Computed values

Q: What does optPBE-vdW give for Sr2Cu3AgTe4 [#21]?
A: The ΔH_f is -0.63 eV atom⁻¹.

Q: What does rMS-RPBEl give for YRuPO [#129] (remark: doubtful: it includes the strain energy of another functional's geometry)?
A: The ΔH_f is -1.99 eV atom⁻¹.

Q: What does PBEsol give for TiAgAl2 [#123]?
A: The ΔH_f is -0.28 eV atom⁻¹.

Task: estimate the r2SCAN result for Ba4BiSb3O10 [#1].
Answer: ΔH_f -2.20 eV atom⁻¹

Task: estimate the PBEsol result for Zr2AuAg [P4/mmm].
Answer: ΔH_f -0.30 eV atom⁻¹

Q: What does PBEsol give for RuCuO3 [#47]?
A: The ΔH_f is -0.70 eV atom⁻¹.

Q: What does LDA give for PtNiAl2 [I-4m2] (remark: doubtful: it includes the strain energy of another functional's geometry)?
A: The ΔH_f is -0.79 eV atom⁻¹.

Q: What does MACE-MPA-0 (machine-learned potential) give for Pd2PtTe3Se3 [#146]?
A: The ΔH_f is -0.35 eV atom⁻¹.

Task: estimate the MACE-MPA-0 (machine-learned potential) result for Pr2Zr2O5S2 [#139].
Answer: ΔH_f -3.12 eV atom⁻¹

Task: estimate the r2SCAN result for L21 MnRh2Sn.
Answer: ΔH_f -0.60 eV atom⁻¹

Q: What does PBEsol give for Rb2Mg2PAs [#99]?
A: The ΔH_f is -0.65 eV atom⁻¹.

Q: What does r2SCAN give for LiYOS [#129]?
A: The ΔH_f is -2.75 eV atom⁻¹.

Task: estimate the BEEF-vdW result for Zr3TiAg2Cu2 [#107].
Answer: ΔH_f -0.07 eV atom⁻¹

Q: What does LDA give for CaAgZn2Al [Imm2]?
A: The ΔH_f is -0.27 eV atom⁻¹.

Task: estimate the vdW-DF2 result for V2TiReS8 [Pmm2].
Answer: ΔH_f -0.98 eV atom⁻¹

Task: estimate the HSE06 result for NaAgS [#67] (remark: doubtful: it includes the strain energy of another functional's geometry).
Answer: ΔH_f -0.70 eV atom⁻¹